DFT results

ωB97M-V//ωB97X-D3(BJ) run on the gas-phase dissociative electron attachment e⁻ + Sb(vinyl)2 → Sb(vinyl) + C2H3⁻ (remark: not checked against measurements) finished: minimum energy thermochemically required for the reaction at 0 K = 2.02 eV
ωB97M-V//ωB97X-D3(BJ) run on gas-phase dissociative ionization e⁻ + Hf(CH2tBu)Cl3 → Hf(CH2tBu)Cl2 + Cl⁺ + 2 e⁻ (remark: not checked against measurements) finished: minimum energy thermochemically required for the reaction at 0 K = 18.39 eV
PBE0-D3(BJ)//ωB97X-D3(BJ) run on the gas-phase dissociative electron attachment e⁻ + GaMe2(OCH2CF3) → GaMe(OCH2CF3) + CH3⁻ (remark: not checked against measurements) finished: minimum energy thermochemically required for the reaction at 0 K = 3.19 eV
PBE0-D3(BJ)//ωB97X-D3(BJ) run on the gas-phase dissociative electron attachment e⁻ + ZrCl2(OEt) → ZrCl2 + OEt⁻ (remark: not checked against measurements) finished: minimum energy thermochemically required for the reaction at 0 K = 3.62 eV
ωB97M-V//ωB97X-D3(BJ) run on gas-phase dissociative ionization e⁻ + Si(OEt)4 → Si(OEt)3 + OEt⁺ (rearranged) + 2 e⁻ (remark: not checked against measurements) finished: minimum energy thermochemically required for the reaction at 0 K = 11.64 eV
r2SCAN-D4//ωB97X-D3(BJ) run on gas-phase reaction e + Ru(NH₃) → Ru⁺ + NH₃ + 2e (remark: not checked against measurements; a ground state's spin is unsure; an atom's spin-orbit lowering may be too small) finished: minimum energy thermochemically required for the reaction at 0 K = 7.96 eV
CCSD(T)//ωB97X-D3(BJ) run on gas-phase ion-pair dissociation e⁻ + WO₂F₂ → WOF₂⁺ + O⁻ + e⁻ (remark: not checked against measurements) finished: minimum energy thermochemically required for the reaction at 0 K = 14.91 eV
r2SCAN-D4//ωB97X-D3(BJ) run on electron-impact fragmentation of MgBr(NH₂) gas into the positive ion MgBr⁺ and the negative ion NH₂⁻ (remark: not checked against measurements) finished: minimum energy thermochemically required for the reaction at 0 K = 10.46 eV
r2SCAN-D4//ωB97X-D3(BJ) run on the gas-phase dissociative electron attachment e⁻ + AlMe(NH2)2 → AlMe(NH2)⁻ + NH2 (remark: not checked against measurements) finished: minimum energy thermochemically required for the reaction at 0 K = 3.58 eV
PBE0-D3(BJ)//ωB97X-D3(BJ) run on gas-phase electron-impact dissociative ionization AlCl₂(PH₃) + e⁻ → Cl⁺ + AlCl(PH₃) + 2e⁻ (remark: not checked against measurements) finished: minimum energy thermochemically required for the reaction at 0 K = 16.53 eV
r2SCAN-D4//ωB97X-D3(BJ) run on the gas-phase dissociative electron attachment e⁻ + MgH(NHMe) → Mg(NHMe)⁻ + H (remark: not checked against measurements) finished: minimum energy thermochemically required for the reaction at 0 K = 1.87 eV
r2SCAN-D4//ωB97X-D3(BJ) run on the gas-phase ion-pair formation e⁻ + SnCl3(OtBu) → SnCl3⁻ + OtBu⁺ (rearranged) + e⁻ (remark: not checked against measurements) finished: minimum energy thermochemically required for the reaction at 0 K = 4.90 eV
ωB97M-V//ωB97X-D3(BJ) run on gas-phase dissociative electron attachment e⁻ + FeCpCl(CO) → FeCl(CO)⁻ + Cp (remark: not checked against measurements; a ground state's spin is unsure; spin-contaminated) finished: minimum energy thermochemically required for the reaction at 0 K = 1.17 eV
ωB97M-V//ωB97X-D3(BJ) run on gas-phase negative ion formation via e⁻ + PbBr₃ → PbBr₂⁻ + Br (remark: not checked against measurements) finished: minimum energy thermochemically required for the reaction at 0 K = -1.13 eV
r2SCAN-D4//ωB97X-D3(BJ) run on gas-phase dissociative electron attachment e⁻ + ZnEt2(thf) → ZnEt(thf) + C2H5⁻, thf: tetrahydrofuran (remark: not checked against measurements) finished: minimum energy thermochemically required for the reaction at 0 K = 3.09 eV
CCSD(T)//ωB97X-D3(BJ) run on gas-phase ion-pair formation e⁻ + SiH3(StBu) → SiH2(StBu)⁺ + H⁻ + e⁻ (remark: not checked against measurements) finished: minimum energy thermochemically required for the reaction at 0 K = 9.74 eV
CCSD(T)//ωB97X-D3(BJ) run on gas-phase dissociative ionization e⁻ + InH2Ph → InHPh + H⁺ + 2 e⁻ (remark: not checked against measurements) finished: minimum energy thermochemically required for the reaction at 0 K = 16.66 eV
B2GP-PLYP-D3(BJ)//ωB97X-D3(BJ) run on CO⁺ + Fe⁻ ion-pair channel in gas-phase electron–Fe(CO) collisions (remark: not checked against measurements; a ground state's spin is unsure; the neutral has a lower form) finished: minimum energy thermochemically required for the reaction at 0 K = 14.27 eV
ωB97M-V//ωB97X-D3(BJ) run on gas-phase dissociative ionization e⁻ + PCl2(OEt) → PCl(OEt) + Cl⁺ + 2 e⁻ (remark: not checked against measurements) finished: minimum energy thermochemically required for the reaction at 0 K = 16.62 eV
r2SCAN-D4//ωB97X-D3(BJ) run on the gas-phase ion-pair formation e⁻ + ZnBrI → ZnI⁺ + Br⁻ + e⁻ (remark: not checked against measurements) finished: minimum energy thermochemically required for the reaction at 0 K = 8.96 eV
B2GP-PLYP-D3(BJ)//ωB97X-D3(BJ) run on gas-phase dissociative ionization e⁻ + Ni(MeCp)(OH) → Ni(MeCp) + OH⁺ + 2 e⁻ (remark: not checked against measurements) finished: minimum energy thermochemically required for the reaction at 0 K = 16.51 eV
CCSD(T)//ωB97X-D3(BJ) run on GeHFCl + Cl⁻ channel of DEA to gaseous GeHFCl₂ (remark: not checked against measurements) finished: minimum energy thermochemically required for the reaction at 0 K = 0.56 eV
PBE0-D3(BJ)//ωB97X-D3(BJ) run on gas-phase dissociative electron attachment e⁻ + TaCl4(acac) → TaCl4 + acac⁻, acac: acetylacetonato (remark: not checked against measurements) finished: minimum energy thermochemically required for the reaction at 0 K = 1.58 eV
PBE0-D3(BJ)//ωB97X-D3(BJ) run on gas-phase dissociative electron attachment e⁻ + MoO2(Me-amd)2 → MoO2(Me-amd) + Me-amd⁻, Me-amd: N,N'-dimethylacetamidinato (remark: not checked against measurements) finished: minimum energy thermochemically required for the reaction at 0 K = 1.15 eV
PBE0-D3(BJ)//ωB97X-D3(BJ) run on CN + Br⁻ channel of DEA to gaseous BrCN, parent molecule: cyanogen bromide (remark: not checked against measurements) finished: minimum energy thermochemically required for the reaction at 0 K = 0.71 eV
B2GP-PLYP-D3(BJ)//ωB97X-D3(BJ) run on gas-phase dissociative electron attachment e⁻ + In(C5Me5)Me → InMe + C5Me5⁻ (remark: not checked against measurements) finished: minimum energy thermochemically required for the reaction at 0 K = -0.20 eV
r2SCAN-D4//ωB97X-D3(BJ) run on AlF + H⁻ channel of DEA to gaseous AlHF (remark: not checked against measurements) finished: minimum energy thermochemically required for the reaction at 0 K = 0.96 eV
PBE0-D3(BJ)//ωB97X-D3(BJ) run on the gas-phase ion-pair formation e⁻ + TaH2Cl → TaH2⁺ + Cl⁻ + e⁻ (remark: not checked against measurements) finished: minimum energy thermochemically required for the reaction at 0 K = 9.13 eV
ωB97M-V//ωB97X-D3(BJ) run on gas-phase electron-impact dissociative ionization CrO(OH) + e⁻ → OH⁺ + CrO + 2e⁻ (remark: not checked against measurements) finished: minimum energy thermochemically required for the reaction at 0 K = 17.50 eV
B2GP-PLYP-D3(BJ)//ωB97X-D3(BJ) run on gas-phase electron-impact dissociative ionization InH₂Br + e⁻ → H⁺ + InHBr + 2e⁻ (remark: not checked against measurements) finished: minimum energy thermochemically required for the reaction at 0 K = 16.37 eV
CCSD(T)//ωB97X-D3(BJ) run on gas-phase dissociative ionization e⁻ + GaMe(tBu) → Ga(tBu) + CH3⁺ + 2 e⁻ (remark: not checked against measurements) finished: minimum energy thermochemically required for the reaction at 0 K = 11.24 eV
B2GP-PLYP-D3(BJ)//ωB97X-D3(BJ) run on the gas-phase dissociative electron attachment e⁻ + BH(NHMe)2 → B(NHMe)2⁻ + H (remark: not checked against measurements) finished: minimum energy thermochemically required for the reaction at 0 K = 4.45 eV